First-principles data

| Crystal | System | Method | Remark | Result |
|---|---|---|---|---|
| NH2/NH-terminated amorphous Si3N4 (4.3 NH2/nm², 4.3 NH/nm²) | reaction N-H* + Hf(NMe2)4 → N-Hf(NMe2)3* + HNMe2 (Hf(NMe2)4 = tetrakis(dimethylamido)hafnium) at a full inhibitor layer of HCOOH (bound by HCOOH + NH2* → CHO2* + NH3; 4.3 per nm²), in-plane cell area 1.16 nm² | r2SCAN+rVV10 | an unconfirmed saddle; one patch of a glass that a learned potential made; the slab has a lower form | smaller reactive H-N separation at the transition state 1.22 Å; transition-state H-N distance of the reacting pairs, longer of the two 1.43 Å; smaller reactive Hf-N separation at the transition state 2.18 Å; transition-state Hf-N distance of the reacting pairs, longer of the two 2.62 Å |
| bare Ru(0001) | reaction [C5H6O2]H* + Hf(NMe2)4 → [C5H6O2]Hf(NMe2)3* + HNMe2 (Hf(NMe2)4 = tetrakis(dimethylamido)hafnium) at a full inhibitor layer of acetylacetone (enol) (bound by Hacac → C5H7O2* + ½ H2; 2.5 per nm²), 1.57 nm² cell | r2SCAN+rVV10 | - | reacting H-N distance at the transition state 1.77 Å; reacting Hf-O distance at the transition state 2.71 Å; reacting O-H distance at the transition state 1.03 Å; reacting Hf-N distance at the transition state 2.11 Å |
| amorphous HfO2 with 6.7 OH/nm² | reaction O-H* + Hf(NMe2)4 → O-Hf(NMe2)3* + HNMe2 (Hf(NMe2)4 = tetrakis(dimethylamido)hafnium) at a full inhibitor layer of trimethoxy(propyl)silane (bound by Si(nPr)(OMe)3 + H* → SiC5H13O2* + CH4O; 2.5 per nm²), less one molecule per cell,, in-plane cell area 1.19 nm² | r2SCAN+rVV10 | one patch of a glass that a learned potential made | reacting H-N distance at the transition state 2.37 Å; reacting Hf-O distance at the transition state 2.28 Å; reacting O-H distance at the transition state 0.97 Å; reacting Hf-N distance at the transition state 2.09 Å |
| amorphous SiO2 with 4.1 OH per nm² | reaction O-H* + Hf(NMe2)4 → O-Hf(NMe2)3* + HNMe2 (Hf(NMe2)4 = tetrakis(dimethylamido)hafnium) at a full inhibitor layer of methanesulfonic acid (bound by MeSO3H + OH* → CH3SO3* + H2O; 3.4 per nm²), less one molecule per cell,, 1.45 nm² cell | r2SCAN+rVV10 | an unconfirmed saddle; one patch of a glass that a learned potential made; the slab has a lower form | reacting H-N distance at the transition state 1.04 Å; reacting Hf-O distance at the transition state 3.09 Å; reacting O-H distance at the transition state 1.70 Å; reacting Hf-N distance at the transition state 2.34 Å |
| model native oxide of Cu: Cu2O(100), bridging OH coverage 5.6 per nm² | reaction O-H* + Hf(NMe2)4 → O-Hf(NMe2)3* + HNMe2 (Hf(NMe2)4 = tetrakis(dimethylamido)hafnium) at a full inhibitor layer of bis(dimethylamino)dimethylsilane (bound by SiMe2(NMe2)2 + H* → SiC4H12N* + C2H7N; 1.4 per nm²), less one molecule per cell,, in-plane cell area 1.43 nm² | r2SCAN+rVV10 | an unconfirmed saddle | reacting H-N distance at the transition state 1.53 Å; reacting Hf-O distance at the transition state 2.35 Å; reacting O-H distance at the transition state 1.08 Å; reacting Hf-N distance at the transition state 2.15 Å |
| hydroxylated monoclinic ZrO2(-111), with 4.5 bridging OH per nm² | reaction O-H* + Hf(NMe2)4 → O-Hf(NMe2)3* + HNMe2 (Hf(NMe2)4 = tetrakis(dimethylamido)hafnium) at a full inhibitor layer of acetylacetone (enol) (bound by Hacac + OH* → C5H7O2* + H2O; 3.0 per nm²), 1.33 nm² cell | r2SCAN+rVV10 | an unconfirmed saddle | reacting H-N distance at the transition state 1.03 Å; reacting Hf-O distance at the transition state 2.87 Å; reacting O-H distance at the transition state 1.82 Å; reacting Hf-N distance at the transition state 2.23 Å |
| bare W(110) | reaction [C6H5N]H* + Mo(NMe2)4 → [C6H5N]Mo(NMe2)3* + HNMe2 (Mo(NMe2)4 = tetrakis(dimethylamido)molybdenum) at a full inhibitor layer of aniline (bound by aniline → C6H6N* + ½ H2; 2.0 per nm²), 1.48 nm² cell | r2SCAN+rVV10 | - | smaller reactive H-N separation at the transition state 1.19 Å; transition-state H-N distance of the reacting pairs, longer of the two 1.48 Å; smaller reactive Mo-N separation at the transition state 2.11 Å; transition-state Mo-N distance of the reacting pairs, longer of the two 2.31 Å |